Crystal, Case, Method, Length of the newly formed C-Li bond in the product [angstrom]
LiF (100) surface, "ligand transfer F* + AlF(CH3)2 → CH3* + AlF2(CH3), which hands CH3 to a top Li atom (originally bonded to 5 F), 1.18 nm² cell", r2SCAN+rVV10, 2.34